Calculated properties

Crystal  Symmetry  System  Method  Result
Mn2HfSe4  P-3m1  -  r2SCAN+rVV10  net magnetic moment μ 0.00 Bohr magnetons per atom
NbSeO4  Pnma  -  r2SCAN+rVV10  D_calc 4.62 g/cm^3; decomposition energy (negative if stable) 9 meV/atom; E_coh 5.47 eV atom⁻¹
Al2 Fe1 O6 V1  R3, #146  start: HSE06  spin-polarised G0W0 from HSE06  HSE06+G0W0 offset of the lowest empty d level above the conduction band minimum 0.00 eV
Fe1 Ir3  Pm3̄m, #221  (211) face  r2SCAN  surface energy γ 2.71 J/m²
N2 O7 Si1  Fmmm, #69  -  r2SCAN+rVV10  volume 14.7 Å³ per atom
high-temperature tetragonal lanthanum copper oxide  -  transition: Néel  HSE06 fit to orders  Néel temperature in the mean-field approximation from a fit to HSE06 energies of magnetic configurations 632 K; Curie-Weiss temperature from HSE06 energy mapping -781 K; width of the magnon spectrum from mapping HSE06 energies of magnetic orders onto a spin model 329 meV; spin-wave velocity v_sw from exchange constants fitted to magnetic orders in HSE06 122.4 km/s
Ni2Mn3O8  P-1  -  r2SCAN  modulus of rigidity (G) 98 GPa; Young's modulus 248 GPa
Cr2 O12 Si5  P1̄, #2  -  r2SCAN+U  D_calc 2.86 g/cm^3
TiSi2N4  P-3m1  -  r2SCAN  volume 10.4 Å³ per atom
BiSe2  C2/m  -  r2SCAN+rVV10  D_calc 7.30 g/cm^3; decomposition energy (negative if stable) 15 meV/atom; E_coh 3.00 eV atom⁻¹
LiCa2CuSeS2  R-3m  -  r2SCAN  volume 20.2 Å³ per atom
Fe2TiO5  Cc  -  r2SCAN+U  maximum altermagnetic spin splitting 0.25 eV; mean altermagnetic spin-splitting energy ⟨ΔE⟩ 0.070 eV; stabilization energy of the best altermagnetic state over the best non-altermagnetic state 8.0 meV per magnetic atom